At the r2SCAN+rVV10 level, a neutral N monovacancy in La<sub>3</sub>CrN<sub>5</sub> (space group I4/mcm) (at the N-rich extreme) shows a formation energy of 1.26 eV.